Computed values

r2SCAN+rVV10 gives the reaction N-H* + Hf(NMe2)4 → N-Hf(NMe2)3* + HNMe2 (Hf(NMe2)4 = tetrakis(dimethylamido)hafnium) on θ-TaN(0001) bearing a full NH overlayer in the N sites of the following layer (0.89 nm² cell) (remark: crowded by its periodic images; its electronic state is in doubt) a dTS(H–N) of the bond formed in the reaction of 1.45 Å, a dTS(Hf–N) of the bond formed in the reaction of 2.62 Å, a N–H separation at the saddle point for the bond that breaks of 1.18 Å, a Hf–N separation at the saddle point for the bond that breaks of 2.33 Å, a TS imaginary frequency (lower bound) of 579 1/cm and a ZPE contribution to the energy of the transition state measured from the separated reactants of -0.01 eV.